DFT results

amorphous In-Ga oxide (In:Ga = 1:5), Ga atom (bonded to 4 O; 1.93 Å from the defect) at an O vacancy (charge 0; the missing O was bonded to 3 Ga; nearest metals Ga at 1.5 Å, Ga at 1.7 Å, Ga at 1.9 Å, Ga at 3.6 Å and Ga at 3.6 Å)
functional: r2SCAN
remark: not checked against measurements; a learned potential made the glass; with the core hole its sign may differ
initial-state ΔBE(Ga 1s) vs. the Ga mean in the defect-free film: 0.24 eV
initial-state gallium 1s core-electron binding energy minus that of the same atom without the defect: 0.22 eV

a-Ga-Zn-O (cation ratio Ga:Zn = 5:1), Ga atom (bonded to 5 O; to 4 O without the defect; 3.15 Å from the defect) at an O vacancy holding one H (charge +1; as H on metal; the missing O was bonded to 3 Ga; nearest metals Ga at 1.7 Å, Ga at 2.7 Å, Ga at 2.8 Å, Ga at 3.1 Å and Ga at 3.4 Å)
functional: r2SCAN
remark: not checked against measurements; a learned potential made the glass; without the cell's charged background, about 0.2 eV higher per unit of positive charge; with the core hole its sign may differ
initial-state ΔBE(Ga 1s) vs. the Ga mean in the defect-free film: -0.14 eV
initial-state gallium 1s core-electron binding energy minus that of the same atom without the defect: 0.05 eV

a-In-Ga-O (cation ratio In:Ga = 1:2), Ga atom (bonded to 4 O; 3.83 Å from the defect) at an O vacancy (charge 0; the missing O was bonded to 1 In and 2 Ga; nearest metals Ga at 1.7 Å, In at 1.8 Å, Ga at 2.4 Å, Ga at 3.4 Å and Ga at 3.4 Å)
functional: r2SCAN
remark: not checked against measurements; a learned potential made the glass; it may ionize in a larger cell; with the core hole its sign may differ
initial-state ΔBE(Ga 1s) vs. the Ga mean in the defect-free film: 0.63 eV
initial-state gallium 1s core-electron binding energy minus that of the same atom without the defect: 0.17 eV

a-Ga-Zn-O (cation ratio Ga:Zn = 1:1), Ga atom (bonded to 4 O; 2.57 Å from the defect) at interstitial H (charge -1; as a hydroxyl; nearest metals Ga at 2.4 Å, Ga at 2.6 Å, Zn at 2.7 Å, Ga at 2.8 Å and Ga at 2.8 Å)
functional: r2SCAN
remark: not checked against measurements; a learned potential made the glass; metals trap two of the electrons; without the cell's charged background, about 0.2 eV higher per unit of positive charge; with the core hole its sign may differ
initial-state ΔBE(Ga 1s) vs. the Ga mean in the defect-free film: -0.22 eV
initial-state gallium 1s core-electron binding energy minus that of the same atom without the defect: 0.08 eV